- vanadium nitride V4N in Pm-3m, cubic, +1% biaxial strain in the (110) plane, other dimensions held: DFT (LDA) density of states within about 0.2 eV of the Fermi energy 1.236 states/eV per atom, strain energy 3.726 meV per atom, mean in-plane stress σ_∥ (positive = tensile) 4.925 GPa
- In-Ga-Bi compound In6GaBi in P4/mmm, tetragonal, +3% biaxial strain in the (100) plane: BLYP volume 31.7 Å³/atom
- barium molybdenum tungsten oxide Ba6MoWO12 in R-3, rhombohedral, +1% biaxial strain in the (10-10) plane: hybrid DFT (HSE06) calculated min. direct gap 4.010 eV, strain energy 1.252 meV per atom, mean in-plane stress σ_∥ (positive = tensile) 1.244 GPa
- In2Al4As3Bi3 in P3m1, trigonal, on the lattice of In2Al4As3Sb3: r2SCANh (remark: doubtful: the k-mesh, or the interpolation on it, may be too coarse) calculated min. direct gap 0.256 eV